Calculated properties

Na₃VO₄ (trisodium vanadate) [I-42m], (100) surface, slab thickness = 10.0 Å
functional: LDA
ionisation energy: 5.4 eV

beta-molybdenum disilicide
functional: r2SCAN
calculated lowest direct bandgap: 0.691 eV